Simulation summary

[rev-vdW-DF2] Ru(Me-amd)2(CO)2 adsorbed on Ru(0001) precovered with 5.0 H per nm², 1.59 nm² cell, Me-amd: N,N'-dimethylacetamidinate (remark: the search may have missed a lower arrangement of the layer): length of the C–C bond in the adsorbed state = 1.50 angstrom, length of the Ru–C bond in the adsorbed state = 2.06 angstrom, length of the C–O bond in the adsorbed state = 1.26 angstrom